Computed values

With GGA-PBE, we obtain for CrSb (chromium antimonide) in Cmcm, #63 (remark: doubtful: it includes the strain energy of another functional's geometry) a total-energy difference E − E_P63/mmc of -0.07 meV atom⁻¹.
With GGA-PBE, we obtain for MgP2W2O10 in P1, #1 a density of states within about 0.4 eV of the Fermi energy of 0.533 states/eV per atom.